formula & symmetry & system & method & remark & result \\
\hline
CuMg30MnO32 & P4/mmm & temperature: 300 & r2SCAN+U & without scattering by spins & phonon thermal conductivity κ$_{ph}$ in the direction where it is highest, from the Boltzmann equation with r2SCAN+U at 300 K 21.38 W m⁻¹ K⁻¹; directionally averaged isotopically pure lattice thermal conductivity κ$_{lat}$ at 300 K from the Boltzmann transport equation with r²SCAN+U 21.74 W m⁻¹ K⁻¹; lattice thermal conductivity along the a axis at 300 K from the Boltzmann transport equation with r2SCAN+U 21.38 W m⁻¹ K⁻¹; lattice thermal conductivity along the b axis at 300 K (BTE, r2SCAN+U) 21.38 W m⁻¹ K⁻¹; c-axis lattice thermal conductivity at 300 K from the Boltzmann transport equation with r2SCAN+U 20.49 W m⁻¹ K⁻¹ \\
InMg$_8$ & C2/m, monoclinic & (10$\bar{1}$) surface plane & DFT (r2SCAN) & - & work function φ 3.79 eV \\
LiCrMo2O8 & P-1 & (100) surface & r2SCAN+U & - & γ$_{surf}$ 0.52 J/m² \\
Se$_4$TeZn$_5$ & I$\bar{4}$m2, tetragonal & - & r2SCAN+rVV10 & - & magnetization M 0.00 Bohr magnetons per atom \\
orthorhombic NaTaO3 & Pnma & - & G0W0@r2SCAN, with spin-orbit coupling where it matters, averaged at 300 K, over all directions & - & mean effective mass of conduction electrons from one-shot GW 0.53 mₑ \\
Al$_2$Ca$_3$O$_6$ & I4/mmm, tetragonal & - & PBE0 & - & magnetization M 0.00 Bohr magnetons per atom \\
Cu2ZnGeTe2S2 & C2 & - & hybrid DFT (HSE06) & - & magnetization M 0.00 Bohr magnetons per atom \\
MgZrN2 & P3m1 & temperature: 300, mass of: Mg, mass: 65.4 & Boltzmann equation in r2SCAN, with Mg's mass set to 65.4 & - & directionally averaged κ$_L$ at 300 K from the r2SCAN phonon BTE with one element's mass altered 17.49 W m⁻¹ K⁻¹; largest principal value of the r2SCAN BTE lattice thermal conductivity tensor at 300 K with the mass of one element artificially altered 18.71 W m⁻¹ K⁻¹; minimum over directions of the lattice thermal conductivity κ$_l$ at 300 K from r2SCAN Boltzmann transport with mass substitution on one element 15.04 W m⁻¹ K⁻¹; lattice thermal conductivity anisotropy κ$_{max}$/κ$_{min}$ at 300 K with one element's mass changed (BTE, r2SCAN) 1.24; orientationally averaged lattice thermal conductivity κ$_l$ at 300 K with monoisotopic elements and mass substitution on one species (Peierls–Boltzmann equation, r2SCAN) 18.38 W m⁻¹ K⁻¹; mean fractional linewidth ⟨Γ/ω⟩ at T = 300 K from the phonon BTE (r2SCAN, one element assigned a different mass) 1.58 % \\